trigonal MgAs2O6 (P-31m) by r²SCAN -> modulus of elasticity in shear 90.9 GPa, Young's modulus of elasticity 227 GPa, Poisson's ratio (μ) 0.25, density 5.00 g cm⁻³, bulk modulus B 140 GPa, universal anisotropic index 0.81
cubic Cu3Si (tricopper silicide) (Pm-3m) by r²SCAN -> modulus of elasticity in shear 66.6 GPa, Young's modulus of elasticity 176 GPa, Poisson's ratio (μ) 0.32, density 7.81 g cm⁻³, bulk modulus B 164 GPa, universal anisotropic index 0.52